{"formula": "Ca₂B₆O₁₁", "sg": "P2₁/c", "case": "calcium vacancy, 4e (0.03, 0.01, 0.28)", "xc": "r²SCAN with HSE06 band edges", "ZPL of the conduction-band-to-defect transition (initial charge state -1) [eV]": 5.01, "E_rel (e⁻ capture at q = -1) [eV]": 1.43, "average phonon energy for electron capture in charge state -1 [meV]": 123, "S (Huang–Rhys, lower bound) for e⁻ capture at q = -1": 11.7, "classical barrier for electron capture by multiphonon emission at a center of charge -1 [eV]": 2.24, "PL band maximum ħω_max for radiative capture of a CBM electron in charge state -1 [eV]": 3.58}
{"formula": "AgBaAs", "sg": "P6₃/mmc", "case": "oxygen atom occupying an arsenic lattice site", "xc": "r²SCAN+rVV10 with HSE06 band edges", "ZPL of the conduction-band-to-defect transition (initial charge state +1) [eV]": 0.41, "E_rel (e⁻ capture at q = +1) [eV]": 0.26, "average phonon energy for electron capture in charge state +1 [meV]": 14, "S (Huang–Rhys, lower bound) for e⁻ capture at q = +1": 19.2, "classical barrier for electron capture by multiphonon emission at a center of charge +1 [eV]": 0.02}
{"formula": "Mo₂Zn₃O₉", "sg": "P2₁/m", "case": "native zinc interstitial", "xc": "r²SCAN with HSE06 band edges", "remark": "further charges may be stable", "zero-phonon line (ZPL) for hole capture at q = +1 [eV]": 3.21, "Franck–Condon relaxation energy on hole trapping by the +1 charge state [eV]": 0.62, "mean energy of the phonons coupled to hole capture by a centre of charge +1 [meV]": 70, "lower limit on the Huang–Rhys factor for hole capture by a center of charge +1": 8.8, "classical barrier for nonradiative hole capture in charge state +1 [eV]": 2.71, "vertical emission energy for radiative hole capture by the +1 state [eV]": 2.59}
{"formula": "In3GaP4", "sg": "P-43m", "case": "O on P's site", "xc": "r²SCAN with HSE06 band edges", "zero-phonon line (ZPL) for hole capture at q = 0 [eV]": 1.20, "Franck–Condon relaxation energy on hole trapping by the 0 charge state [eV]": 0.24, "mean energy of the phonons coupled to hole capture by a centre of charge 0 [meV]": 28, "lower limit on the Huang–Rhys factor for hole capture by a center of charge 0": 8.4, "classical barrier for nonradiative hole capture in charge state 0 [eV]": 0.97, "vertical emission energy for radiative hole capture by the 0 state [eV]": 0.96}